According to rev-vdW-DF2, SiH3 on Si-terminated tetragonal MoSi2(112) with 7.3 preadsorbed O atoms per nm² (surface cell area 1.24 nm²) (remark: the surface itself rearranges; the layer rearranges into a lower form than its reference; the layer has a lower arrangement that the search missed; may include a further rebuilding of the surface) has a shortest bond from adsorbate Si to surface Si of 2.36 Å and a longest Si-H bond length within the adsorbate of 1.50 Å.
At the HSE06 hybrid DFT level, a chlorine-for-carbon substitution (Cl_C) in 4H-carborundum (hexagonal C site, spin moment 1 μB in charge state +2 and 0 μB in charge state +1) (remark: the spin is unsure; such barriers missed their lab check, and real ones can be far lower) shows a classical capture barrier from the configuration-coordinate curves (hole capture at charge +1) of 1.47 eV and a Marcus capture barrier (hole capture at charge +1) of 2.27 eV.
According to RPBE ΔSCF on r²SCAN+rVV10 geometries, a surface Ru atom (bonded to 9 Ru, and to N of the adsorbate; level with the adsorbate-free surface's top heavy atom; one of 2 alike) beside the adsorbed product of the step NMe2* → MeN=CH2* + H* (earlier: NMe2 is adsorbed alone) on clean Ru(0001) (adsorbed at a surface density of 0.99 × 10¹⁴ per cm²) (remark: its lab check passed, but had no case like this; the product may have lower forms) has a core-level Ru 3d5/2 binding energy (from the Fermi level, calibrated to one measured line) of 279.83 eV and a core-level Ru 3d5/2 binding-energy shift (relative to the substrate's own line) of -0.16 eV.
At the r2SCAN meta-GGA level, ZnO (P63mc) at a doping level of 1.2×10²¹ cm⁻³ (2.78% substitution of Zn by Sb) (ordered neutral dopants, r2SCAN lattice parameters of the pristine host, site symmetry 3m, spin-orbit coupling neglected) (remark: not checked against measurements; another form is close in energy, and other methods may prefer it) shows a calculated mean energy of the impurity band in the gap (above the valence band edge) of 0.31 eV, a calculated bottom of the impurity band in the gap (above the valence band edge) of 0.09 eV, a calculated top of the impurity band in the gap (above the valence band edge) of 0.38 eV, a filling of the impurity band in the gap of 100 %, a share on Sb of the impurity band in the gap of 19 % and a share on Sb's neighbors of the impurity band in the gap of 49 %.
According to PBEsol ΔSCF on r²SCAN+rVV10 geometries, a surface O atom (bonded to Si, and to Si of the adsorbate; 0.4 Å below the adsorbate-free surface's top heavy atom) beside the adsorbed product of the step O-SiMe2(NMe2)* + H2O → O-SiMe2(OH)* + HNMe2 (earlier: SiMe2(NMe2)2 binds at O-H and loses NMe2 as HNMe2) on amorphous SiO2 bearing 4.1 OH groups per square nanometer (adsorbed at a surface density of 0.69 × 10¹⁴ per cm²) (remark: its lab check passed, but had no case like this; one small patch, and a learned potential made the glass; the surface is metastable, as it has a lower form; the product may have lower forms) has a core-level O 1s binding energy (from the vacuum level of the adsorbate-free surface, calibrated to one measured line) of 537.79 eV and a core-level O 1s binding-energy shift (relative to the substrate's own line) of -0.38 eV.
At the DFT (PBEsol) level, GaN in the flat-layer P6_3/mmc-type hexagonal structure (planarity imposed), cation sites 12.5% occupied by Zr and 4.17% vacant for charge neutrality (zero external stress, random alloy modelled by one Ga40Zr6N48 SQS) (remark: not checked against measurements) shows an energy relative to the wurtzite phase of 289.9 meV per formula unit.
At the PBE0-D3(BJ)//ωB97X-D3(BJ) level, the gas-phase ion-pair formation e⁻ + BCl2(NHtBu) → BCl2⁻ + NHtBu⁺ (rearranged) + e⁻ (remark: not checked against measurements) shows a thermochemical threshold energy at 0 K of 9.18 eV.
At the PBE0-D3(BJ)//ωB97X-D3(BJ) level, the gas-phase ion-pair dissociation e⁻ + GaFI2 → GaI2⁺ + F⁻ + e⁻ (remark: not checked against measurements) shows a thermochemical threshold energy at 0 K of 9.07 eV.
According to HSE06//r²SCAN+rVV10, the reaction O(surface) + 2 HCl(g) → 2 Cl(surface) + H2O(g) on initially bare monoclinic ZrO2(-111), after replacing 0.8 O per nm² by 2 Cl each (1.33 nm² cell) (remark: not checked against measurements) has a mean reaction energy (from zero up to this coverage) of -2.06 eV.
According to r²SCAN-D4//ωB97X-D3(BJ), the gas-phase dissociative ionization e⁻ + Sn(vinyl)3 → Sn(vinyl)2⁺ + C2H3 + 2 e⁻ (remark: not checked against measurements) has a thermochemical threshold energy at 0 K of 9.38 eV.
At the ωB97M-V//ωB97X-D3(BJ) level, the gas-phase dissociation InMe2(OPh)⁻ → InMe(OPh)⁻ + CH3 (remark: not checked against measurements) shows a dissociation energy at 0 K of 1.41 eV.
At the r2SCAN meta-GGA level, an O atom (bonded to 1 In, 1 Ga and 1 Zn at 1.83 to 2.22 Å) in amorphous oxide with a metal composition of In:Ga:Zn = 3:2:1 (pristine, quenched model 1) (remark: such values missed their lab check; a learned potential made the glass) shows a quadrupole coupling C_Q of ¹⁷O of 5.62 MHz and a field-gradient asymmetry η of 0.63.
At the ωB97M-V/SMD//B3LYP-D4 level, Ga–O bond cleavage in Ga(OH)2(H2O)-OGa(OH)2(H2O) (Ga2O3 cluster model) by acetic acid in aqueous solution (extra explicit waters: 3, etchant: 1 M, path: new group binds to the metal first) (remark: this method missed its lab check; includes the metal's uptake of water; the metal may hold too few waters; forms with a further bridge, which can be much lower, were left out) shows a Gibbs energy of the reactant complex relative to the separated reactants (25 °C) of -0.1 kJ/mol, a Gibbs energy of the first transition state relative to the separated reactants (Ga-O forms and H transfer, 25 °C) of 4.4 kJ/mol, a Gibbs energy of the intermediate relative to the separated reactants (with the bond whole and a new group other than water on the metal, 25 °C) of -22.6 kJ/mol, a Gibbs energy of the second transition state relative to the separated reactants (Ga-O breaks, 25 °C) of 22.8 kJ/mol and a Gibbs energy of the product complex relative to the separated reactants (25 °C) of 1.0 kJ/mol.
According to rev-vdW-DF2//r²SCAN+rVV10, the etch step *PtCl + *Cl → PtCl2(g) (the Pt is an adatom, and takes Cl from the terrace) on Pt(111) whose terrace holds 0.9 Cl atoms per nm² (1.07 nm² surface cell) (remark: not checked against measurements; its electronic state is in doubt) has a reaction energy (to the adsorbed products, before desorption) of 0.08 eV and a reaction energy (to the adsorbed product in its lowest form found) of -0.19 eV.
According to r²SCAN+rVV10, NH2 on a suspended single layer of WS2 (molecular adsorption, coverage 0.72 nm⁻²) has a deformation energy of the surface of 0.00 eV, a deformation energy of the adsorbate of 0.00 eV, an interaction energy of the deformed adsorbate and surface of -0.18 eV, a nonlocal dispersion term of the adsorption energy of -0.09 eV, a zero-point energy change on adsorption of 0.05 eV and a highest harmonic wavenumber of the adsorbate of 3447 cm-1.
At the LAK level, L10 NbIr (cell and coordinates from the r²SCAN meta-GGA) (remark: the lattice has imaginary phonons at 295 K in one or more functionals) shows a product ρλ of resistivity and mean free path (constant mean free path, along a) of 5.79 ×10⁻¹⁶ Ω m², a product ρλ of resistivity and mean free path (constant mean free path, along c) of 6.38 ×10⁻¹⁶ Ω m² and a product ρλ of resistivity and mean free path (constant mean free path, from the conductivity's mean over directions) of 5.98 ×10⁻¹⁶ Ω m².
At the RPBE level, NH2 adsorbed on bare Cu(100) (coverage 0.99 per nm², intact) shows a shortest bond from adsorbate N to surface Cu of 1.98 Å.
According to PBEsol on r²SCAN+rVV10 geometries, Mg in place of Al at the 180° domain wall on (21-30) in wurtzite AlN (an IDB* with a kink every 2½ cells, whose step moves those kinks, at -2% biaxial strain across the polar axis, charge -1, one defect per 81 Å² of wall) (remark: not checked against measurements) has a barrier for the same area of wall without the defect of 1.161 eV.
According to HSE06 on r²SCAN geometries, an O atom (bonded to 2 In and 1 Ga; to 3 In and 1 Ga without the defect; 3.47 Å from the defect) at interstitial H (charge +1; as a hydroxyl; nearest metals In at 2.6 Å, In at 2.8 Å, In at 2.9 Å, In at 3.0 Å and Ga at 3.1 Å) in amorphous In-Ga-Zn oxide (In:Ga:Zn = 2:2:1) (remark: such values missed their lab check; a learned potential made the glass) has a quadrupole coupling C_Q of ¹⁷O of 5.08 MHz.
At the HSE06 ΔSCF on HSE06+D3(BJ) geometries level, an Al atom (bonded to 4 O at 1.70 to 1.81 Å; 2.0 Å into the amorphous Al2O3 from the interface) in a stack of amorphous Al2O3/monolayer MoS2 stack (remark: atoms' shifts narrowly missed their lab check; one small model of the interface; the frozen core made Al's shifts 12% off in test molecules) shows a core-level Al 2p binding-energy shift (relative to the mean line inside the amorphous Al2O3) of -0.83 eV.
According to r2SCAN meta-GGA, the (120) twin boundary in monoclinic HfO2 (remark: not checked against measurements; a lower structure may exist) has a grain boundary energy of 1.531 J/m² and an excess volume per area of 0.02 Å.
At the ωB97M-V/C-PCM//B3LYP-D4 level, the aqueous cleavage of the Si-O bond of Si(OH)3-OSi(OH)3 (a cluster model of SiO2) by HF2⁻ (no further explicit waters, etchant at 1 mol/L, associative path) (remark: this method missed its lab check; the change with temperature is unreliable; with so few waters the separated reactants lie too high, so the etchant seems too reactive) shows a log10 of the Eyring rate per bond in s⁻¹ (80 °C, 1 mol/L of etchant) of 6.4.
According to HSE06 on r²SCAN+rVV10 geometries, Zn and Mo co-doped wurtzite AlN (12.5% and 4.17% of cation sites, respectively) (stress-free, one Al40Zn6Mo2N48 SQS, homogeneous ferroelectric reversal along the path through the layered-hexagonal nonpolar reference) (remark: a structure has almost no gap, so the k-mesh may be too coarse) has a calculated band gap (at the transition state) of 0.70 eV.
According to r2SCAN meta-GGA, an O atom (bonded to 2 Ga and 1 Zn at 1.81 to 2.02 Å) (the lower in coupling of 2 such) in amorphous In-Ga-Zn oxide (In:Ga:Zn = 1:3:2) (defect-free, quenched sample 5) (remark: such values missed their lab check; a learned potential made the glass) has a quadrupole coupling C_Q of ¹⁷O of 4.83 MHz and a field-gradient asymmetry η of 0.75.
At the scalar-relativistic Hartree-Fock level, a single gas-phase pair of neutral B and Ne atoms (lowest-energy state found, with respect to the isolated atoms) (remark: not checked against measurements) shows an interaction energy (2 Å apart) of 0.651 eV, an interaction energy (2.2 Å apart) of 0.364 eV, an interaction energy (2.4 Å apart) of 0.198 eV and an interaction energy (2.6 Å apart) of 0.105 eV.
According to r²SCAN + harmonic transition-state theory, oxygen vacancy near the a-SiO2/a-InGaZnO4 interface (model 2) (1.8 Å into the amorphous SiO2 from interface 1, total charge +1, reaction: among the atoms of Si-H-Si, a step that breaks In-O, In-O, Zn-O, O-Si and Si-H and forms In-O, In-O, Si-Si and O-H) (remark: one path at one site in one model; a more direct path may be much lower; more than one step, with one saddle converged; only H's modes are counted; no tunnelling; not checked against measurements) has a kinetic isotope effect on the forward rate, hydrogen over deuterium (at 125 °C) of 2.3 and a kinetic isotope effect on the forward rate, hydrogen over deuterium (at 400 °C) of 1.8.
According to PBE0-D3(BJ)//ωB97X-D3(BJ), the gas-phase dissociation AsI2 → AsI + I (remark: not checked against measurements) has a bond dissociation energy at 0 K of 2.07 eV.
At the LAK on r²SCAN geometries level, an O atom (bonded to 2 In and 2 Zn; 3.13 Å from the defect) at interstitial H (charge +1; as a hydroxyl; nearest metals Zn at 2.4 Å, Zn at 2.6 Å, In at 2.7 Å, Ga at 3.0 Å and In at 3.0 Å) in amorphous InGaZnO4 (cooled at 270 K/ps) (remark: such values missed their lab check; a learned potential made the glass; includes a lasting rearrangement of the glass) shows a quadrupole coupling C_Q of ¹⁷O of 2.76 MHz.
According to r²SCAN + transition-state theory with r²SCAN vibrations, the Hf adatom on Al-terminated D022 Al3Hf(112) (top atoms shifted to the lowest form found in the cut's own cell) (remark: this method missed its lab check on pure metals' adatoms; its lowest form is Hf on Al's site plus Al adatom; a lower path may exist; no saddle was resolved above the path's highest minimum; the saddle point is unconfirmed; uses lower magnetic states in which it wasn't relaxed) has a log10 of the defect's own diffusion coefficient in cm²/s at 300 °C (along [11-1]) of -17.7, a log10 of the surface mass-transport diffusivity δD in cm³/s at 100 °C (along [11-1], stoichiometric crystal) of -55.3, a log10 of the surface mass-transport diffusivity δD in cm³/s at 300 °C (along [11-1], stoichiometric crystal) of -39.2 and a log10 of the surface mass-transport diffusivity δD in cm³/s at 400 °C (along [11-1], stoichiometric crystal) of -34.7.
According to ωB97M-V/SMD//B3LYP-D4, the third transition state in the aqueous cleavage of the Si-N bond of Si(NH2)3-NHSi(OH)3 (a cluster model of silicon nitride) by water (3 further explicit waters, in pure water, associative path; at this point: H transfer) has a Si-N Wiberg bond order (bond to the leaving group) of 0.45, an intrinsic atomic orbital charge on the central Si of 1.75 e and an intrinsic atomic orbital charge on the leaving N of -0.96 e.
According to HSE06+rVV10 on r²SCAN+rVV10 geometries, one Ag atom on free-standing monolayer InSe with one Se vacancy in the upper face (remark: not checked against measurements) has a barrier to pass through the sheet from where it lands (from above) of 1.35 eV and a barrier to pass through the sheet from where it lands (from below) of 0.75 eV.
According to LAK on r²SCAN geometries, an O atom (bonded to 2 In and 2 Zn; 3.82 Å from the defect) at interstitial H (charge +1; as a hydroxyl; nearest metals Zn at 2.4 Å, Zn at 2.5 Å, Ga at 2.6 Å, In at 2.7 Å and In at 2.8 Å) in amorphous oxide with a metal composition of In:Ga:Zn = 4:2:3 (remark: such values missed their lab check; a learned potential made the glass) has a quadrupole coupling C_Q of ¹⁷O of 2.78 MHz.